First-principles data

formula, symmetry, case, theory, remark, result
α-quartz SiO2(10-10) hydroxylated with 7.6 vicinal silanols per square nanometre, -, "reaction O-H* + SiH3(NiPr2) → O-SiH3* + HNiPr2 (first ligand exchange), in-plane supercell area 1.31 nm²", ωB97M-V//r²SCAN+rVV10 with a CCSD(T) cluster correction, not checked against measurements, "adsorption energy before reaction (negative if bound) -0.75 eV; reaction energy (from the separated reactants to the separated products) -0.70 eV; reaction energy (from the separated reactants to the adsorbed products, before desorption) -1.09 eV; desorption energy of the gaseous product 0.38 eV"
"rutile SnO2(110), hydroxylated with 4.7 terminal OH/nm² and 4.7 bridging OH/nm²", -, "reaction O-H* + O-GaEt2* → (O)2GaEt* + C2H6 (later ligand exchange; following O-H* + GaEt3 → O-GaEt2* + C2H6; the grafted Ga is bonded to one O and one OH of the surface), in-plane supercell area 1.29 nm²", RPBE//r²SCAN+rVV10, not checked against measurements; other bonds change too; sensitive to the slab's thickness, "reaction energy (to the separated products) -0.19 eV; reaction energy (to the adsorbed products, before desorption) 0.28 eV; desorption energy of the gaseous product -0.47 eV"
wurtzite BeO, P63mc, Sc on Be's site, r²SCAN with HSE06 band edges, this method missed its lab check on levels, zero phonon line (hole capture at charge 0) 6.99 eV; relaxation energy (hole capture at charge 0) 1.15 eV; mean phonon energy (hole capture at charge 0) 103 meV; lower bound on the Huang Rhys factor (hole capture at charge 0) 11.1; classical barrier to nonradiative capture (hole capture at charge 0) 7.45 eV; emission width at 300 K (hole capture at charge 0) 0.82 eV
α-Al2O3, R-3c, "C on Al's site next to a vacancy of O, net spin 0 μB at charge +3 and 1 μB at charge +2, in a metastable form at charge +2", hybrid DFT (HSE06), "it has rearranged away from the named sites; one charge is never the lowest (negative U); an unsure charge correction; such barriers missed their lab check, and real ones can be far lower", Marcus capture barrier (electron capture at charge +3) 0.79 eV; classical capture barrier from the configuration-coordinate curves (hole capture at charge +2) 0.80 eV; Marcus capture barrier (hole capture at charge +2) 0.77 eV
HfO2, Pca21, "Lu on Hf's site, charge 0, spin 1/2, about C1 symmetry, nucleus: O with 3 Hf at 2.12 to 2.24 Å and 1 O at 2.34 Å, with the most spin", hybrid DFT (HSE06), "a lower, rearranged state exists; the defect's images may have set the spin's place; the electron may be partly the host's own", principal ¹⁷O hyperfine value (smallest in size) 29.6 MHz; principal ¹⁷O hyperfine value (middle in size) 30.8 MHz; principal ¹⁷O hyperfine value (largest in size) -219 MHz; core-polarization part of the isotropic ¹⁷O hyperfine coupling 71.3 MHz
orthorhombic PbZrO3, -, "N replacing O (NO), on 4f with 2 zirconium neighbours averaging 2.05 Å, atoms exchanged with the pure elements", r²SCAN with HSE06 band edges, not checked against measurements, formation energy with Fermi level in mid gap 4.37 eV; most stable charge with Fermi level in mid gap -1 e
"NH2 adsorbed on bare WC(0001), ending in W", -, "coverage 1.14 per nm², intact", r²SCAN+rVV10, "this method missed its lab check; at best metastable, as a reacted form is lower in r2SCAN+rVV10", adsorption energy (negative if bound) -4.00 eV
the reaction Ti(CH3)2Cp2(g) + 1/2 Si2H6(g) → TiSi(s) + 16/7 CpH(g) + 3/2 H2(g) + 4/7 CH4(g), -, -, CCSD(T) with measured sublimation enthalpies and rev-vdW-DF2's formation energy of the solid, -, reaction enthalpy at 298 K 0.41 eV
amorphous Al2O3 layer between (110)-oriented molybdenum electrodes with an additional 6.2 oxygen atoms per square nanometre, -, Mo atom (bonded to 1 H at 1.85 Å and 10 Mo at 2.62 to 3.16 Å; bonded to the added H; 2.0 Å into the electrode from the electrode's outer plane) at interstitial H (3.3 Å into the electrode from the electrode's outer plane) in a stack, PBEsol ΔSCF on r²SCAN geometries, "atoms' shifts narrowly missed their lab check; one small model of the interface; the stack has a lower, rebuilt form", "core-level Mo 3d5/2 binding energy (from the Fermi level, calibrated to one measured line) 228.11 eV; core-level Mo 3d binding-energy shift (relative to the mean line inside the electrode without the defect) -0.02 eV; initial-state part of the Mo 3d shift (relative to the mean line inside the electrode without the defect) 0.02 eV; final-state (screening) part of the Mo 3d shift (relative to the mean line inside the electrode without the defect) -0.04 eV"
"fluorinated β-Ga2O3(010), with 11.6 F per nm²", -, "ligand transfer F* + CH3OH → OCH3* + HF, which hands OCH3 to a top Ga atom (originally bonded to 3 F and 2 O), 1.37 nm² cell", transition-state theory on rev-vdW-DF2//r²SCAN+rVV10, "r2SCAN+rVV10 missed its lab check on barriers; the products lie above the transition state; the surface is metastable, as it has a lower form", "log10 of the rate constant of crossing the barrier in s⁻¹ (from the adsorbed state, 150 °C) 0.8; log10 of the rate constant of crossing the barrier in s⁻¹ (from the adsorbed state, 250 °C) 3.3; log10 of the rate constant of crossing the barrier in s⁻¹ (from the adsorbed state, 350 °C) 4.9"
wurtzite GaN, -, "pair made of Si replacing Ga and Mn replacing Ga (SiGa–MnGa), charge +1, spin 2, about Cs symmetry, nucleus: Mn with 4 N at 1.94 to 2.09 Å, part of the defect and with the most spin", hybrid DFT (HSE06), not checked against measurements, quadrupole coupling eQVzz/h of ⁵⁵Mn 49.4 MHz; field-gradient asymmetry η 0.49
"In-Ga-Zn oxide (amorphous, 1:4:1 metal atomic ratio)", -, "Ga atom (bonded to 5 O at 1.87 to 2.07 Å), defect-free, melt-quenched sample 4", DFT (r2SCAN), such values missed their lab check; a learned potential made the glass, quadrupole coupling C_Q of ⁷¹Ga -18.8 MHz; field-gradient asymmetry η 0.63
amorphous InGaZnO4 with a surface OH density of 6.9 nm⁻², -, "Cl atom (in AlCl; bonded to Al; accepting an H bond from O) of the adsorbed product of the step O-H* + O-AlCl2* → (O)2AlCl* + HCl (earlier: AlCl3 monomer binds at O-H and loses Cl as HCl), adsorbate coverage of 0.86 per nm²", HSE06 ΔSCF on r²SCAN+rVV10 geometries, "its lab check passed, but had no case like this; one small patch, and a learned potential made the glass; the surface is metastable, as it has a lower form; the product may have lower forms", "core-level Cl 2p3/2 binding energy (from the vacuum level of the adsorbate-free surface, calibrated to one measured line) 203.36 eV"
β-Si3N4(0001) functionalized with NH2 at 6.0/nm² and NH at 6.0/nm², -, "band of the bend of CH bonded to two C (the 7th highest in wavenumber of 9 such; one mode per cell) at the reacting site after the step N-H* + SiPh(OMe)3 → N-SiPh(OMe)2* + MeOH, 1.5 nm² per periodic cell", DFT (PBEsol), such values missed their lab check in r2SCAN+rVV10; the product may have lower forms, harmonic wavenumber 841 cm-1
A-La2O3, -, "pair made of Al replacing La and Al replacing La (AlLa–AlLa), charge 0, atom: O with 2 Al at 1.81 to 1.86 Å and 2 La at 2.56 to 2.57 Å, 1.8 Å from the defect", HSE06 ΔSCF on r²SCAN geometries, such values missed their lab check, core-level O 1s binding-energy shift (relative to the same site in the perfect crystal) 1.33 eV; core-level O 1s binding-energy shift (relative to the mean over O's sites in the perfect crystal) 1.46 eV
diamond cubic Si, -, "pair made of Cr in an interstitial position and Zn at a substitutional site (Cr_i–Zn_Si), M_tot = 4 μ_B at q = 0, M_tot = 5 μ_B at q = -1", hybrid DFT (HSE06), such energies were too low in their lab check, vertical emission energy if radiative (electron capture at charge 0) 0.17 eV; vertical photoionization energy (electron release from charge -1) 0.35 eV; vertical emission energy if radiative (hole capture at charge -1) 0.79 eV; vertical photoionization energy (hole release from charge 0) 0.97 eV
isomerization of the cyclic adsorbate cyclo[C(O)CCCHCHCH]* to ring-opened CCCHCHCHCO* on Ir(100), -, -, r²SCAN+rVV10//rev-vdW-DF2, not checked against measurements, reaction energy (each species adsorbed separately) -0.91 eV
dissociation of adsorbed Ni(CH2CHCH2) into adsorbed Ni(CH2CHCH) and H on Ni/Si-terminated NiSi(010) (b < a < c setting), -, -, r²SCAN+rVV10//rev-vdW-DF2, this method puts whole depositions too far uphill, reaction energy (each species adsorbed separately) 0.10 eV
amorphous GaZnO_x (Ga/Zn = 5/1), -, "O atom (bonded to 2 Ga and 1 Zn; 3.50 Å from the defect) at an O vacancy holding two H (charge +2; as one H on metal and a hydroxyl; the missing O was bonded to 3 Ga; nearest metals Ga at 1.6 Å, Ga at 2.6 Å, Ga at 3.0 Å, Ga at 3.3 Å and Ga at 3.3 Å)", DFT (r2SCAN), such values missed their lab check; a learned potential made the glass, quadrupole coupling C_Q of ¹⁷O 4.05 MHz; field-gradient asymmetry η 0.81
Os-Al compound OsAl, Pm-3m, "freestanding (111) thin film (t = 1.82 nm), 21-atomic-layer slab, Al termination on both surfaces, 300 K, current ∥ [10-1]", PBEsol on rescaled r²SCAN geometries, not checked against measurements, ballistic conductance per width 19.4 G₀/nm; ballistic conductance per cross-sectional area 0.828 ×10¹⁵ S/m²; ratio to the bulk's ballistic conductance per area 0.604; ratio to the bulk's conductivity (at the same constant relaxation time) 0.318
"Ni(CH2CHCH2)2(ads) → Ni(CH2CHCH2)(ads) + CH2CHCH2(ads) on NiSi2(111) (Si termination, Ni precoverage 15.6 nm⁻²)", -, slab cell with a surface area of 1.15 nm², harmonic transition-state theory on RPBE//rev-vdW-DF2, an adsorbed state may be short-lived; an earlier saddle may be higher, log10 of the forward rate constant in s⁻¹ (200 °C) 13.0; log10 of the forward rate constant in s⁻¹ (300 °C) 13.1; log10 of the forward rate constant in s⁻¹ (400 °C) 13.1
"In-Ga-Zn oxide (amorphous, 1:1:4 metal atomic ratio)", -, "O atom (bonded to 1 In, 1 Ga and 1 Zn; 3.00 Å from the defect) at an O vacancy (charge +2; the missing O was bonded to 1 Ga and 3 Zn; nearest metals Ga at 1.8 Å, Zn at 2.0 Å, Zn at 2.3 Å, Zn at 2.5 Å and Ga at 2.9 Å)", DFT (r2SCAN), such values missed their lab check; a learned potential made the glass, quadrupole coupling C_Q of ¹⁷O 3.73 MHz; field-gradient asymmetry η 0.78
reaction Ni(CH3C(O)CHC(CH2)O)(acac)* → Ni(acac)* + CH3C(O)CHC(CH2)O* on Al-terminated Ni2Al3(10-11), -, acac: acetylacetonate, r²SCAN+rVV10//rev-vdW-DF2, this method puts whole depositions too far uphill, reaction energy (each species adsorbed separately) -1.99 eV
amorphous InGaO_x (In/Ga = 1/2), -, metal with a share of the trapped electrons at an O vacancy holding one H (charge -1; with two electrons trapped on metals), r²SCAN ΔSCF, "not checked against measurements; a learned potential made the glass; without the cell's charged background, about 0.2 eV higher per unit of positive charge; some sites aren't minima in HSE06; some sites include a lasting rearrangement of the glass; most sites are probably less stable than at charge +1", "core-level Ga 2p binding-energy shift (relative to its element's mean in the defect-free film, mean over 17 sites where that is Ga) -0.52 eV; core-level Ga 2p binding-energy shift (relative to its element's mean in the defect-free film, lowest of 17 sites where that is Ga) -0.85 eV; core-level Ga 2p binding-energy shift (relative to its element's mean in the defect-free film, highest of 17 sites where that is Ga) -0.07 eV"
O vacancy close to the SiO2/GaN interface for the two polar orientations of GaN, -, "1.4 Å deep in a-SiO2 on N-face GaN (000-1), interface 2", TASK, one site in one model; one charge is only metastable; includes a wider rearrangement of the stack; the same calculation in HSE06 missed its lab check, transition level above valence band of GaN (+2/+1) 3.51 eV
Ti-on-Ga substitutional defect near the amorphous Al2O3/amorphous InGaZnO4 heterointerface, -, "5-coordinated site (all O) in amorphous InGaZnO4, 0.5 Å away from interface 2", TASK, one site in one model; one charge is only metastable; the glass itself may hold the carrier, transition level above valence band of amorphous InGaZnO4 (+1/0) 3.17 eV
In_Ni defect at a site 5.2 Å under the (100) surface of ferromagnetically ordered Ni, -, -, r²SCAN+rVV10 on rescaled rev-vdW-DF2 geometries, the same calculation in rev-vdW-DF2 missed its lab check on pure metals, "substitution energy (In taken from gaseous InH3 minus 3/2 H2, Ni returned to ferromagnetic solid Ni) -1.66 eV"
"breaking of the Si-O bond in a cluster model of SiO2, Si(OH)2F-OSiH3, on reaction with F⁻ in the aqueous phase", -, "associative attack at 1 molar etchant, with 2 more water molecules included explicitly", ωB97M-V/SMD//B3LYP-D4, this method missed its lab check, electronic energy of the reactant complex relative to the separated reactants -66.3 kJ/mol; electronic energy of the first transition state relative to the separated reactants (Si-F forms) -63.7 kJ/mol; electronic energy of the intermediate relative to the separated reactants (adduct) -88.8 kJ/mol; electronic energy of the second transition state relative to the separated reactants (Si-O breaks) -25.0 kJ/mol; electronic energy of the product complex relative to the separated reactants -76.9 kJ/mol
CH3OH adsorbed on Mo(321) precovered with 3.0 (CH3)3CN per nm², -, 1.67 nm² cell, optB88-vdW//rev-vdW-DF2, the same calculation in rev-vdW-DF2 missed its lab check on clean surfaces; the layer has a lower arrangement that the search missed; the search may have missed a lower arrangement of the layer, adsorption energy (negative if bound) -0.95 eV
"Si0.5Ge0.5(100) surface whose Si–Ge dimers bear OH on the Si end and H on the Ge end, on alternate sides of the row", -, "etch step (*GeH)(*Si)2Si(OH) + H2O(g) → (*GeH)(*Si)Si(OH)2 + *SiH (H2O breaking the Si-Si back bond), initial Si coordination: O at 1.66, Si at 2.35, Si at 2.37, Ge at 2.47 Å, lateral cell area 1.22 nm²", r²SCAN+rVV10, one random arrangement of the alloy, Si-O distance at the transition state (a bond that the reaction forms) 1.84 Å; Si-H distance at the transition state (a bond that the reaction forms) 2.12 Å; O-H distance at the transition state (a bond that the reaction breaks) 1.03 Å; Si-Si distance at the transition state (a bond that the reaction breaks) 3.12 Å; lower bound on the transition state's imaginary frequency 188 cm-1
"In-Ga-Zn oxide (amorphous, 4:1:1 metal atomic ratio)", -, "In atom (neighbours O at 2.01, 2.12, 2.12, 2.27 and 2.31 Å; nearest metal Zn at 3.01 Å; 2.61 Å from the defect) at an O vacancy (charge +2; the missing O was bonded to 3 In and 1 Ga; nearest metals Ga at 2.3 Å, In at 2.6 Å, In at 2.6 Å, In at 2.6 Å and Zn at 2.7 Å)", r²SCAN ΔSCF, "not checked against measurements; a learned potential made the glass; without the cell's charged background, about 0.2 eV higher per unit of positive charge", core-level In 3d binding-energy shift (relative to its element's mean in the defect-free film) 0.62 eV
amorphous In-Ga-Zn oxide (In:Ga:Zn = 1:3:6), -, "Zn atom (bonded to 5 O; 3.64 Å from the defect) at an O vacancy (charge 0; the missing O was bonded to 1 Ga and 3 Zn; nearest metals Zn at 1.7 Å, Zn at 1.7 Å, Zn at 1.9 Å, Ga at 2.1 Å and Ga at 3.3 Å)", HSE06 on r²SCAN geometries, such values missed their lab check; a learned potential made the glass, quadrupole coupling C_Q of ⁶⁷Zn -31.9 MHz